With RPBE on rescaled r2SCAN geometries, we obtain for a substrate-free layer, 1.11 nm thick, parallel to the (001) plane of nickel silicide (NiSi) (Pnma, #62) (16 atomic layers, both faces Si-terminated and cut 0.59 Å above the next Ni layer, with 5.9 Cl atoms/nm² adsorbed in an ordered layer on the top face, 300 K, current along [010]) (remark: not checked against measurements) a conductance per unit width in the ballistic limit (Fermi energy shifted by -0.2 eV) of 7.73 G₀/nm, a conductance per unit width in the ballistic limit (Fermi energy shifted by -0.1 eV) of 8.14 G₀/nm, a conductance per unit width in the ballistic limit (Fermi energy shifted by +0.1 eV) of 7.72 G₀/nm and a conductance per unit width in the ballistic limit (Fermi energy shifted by +0.2 eV) of 7.66 G₀/nm.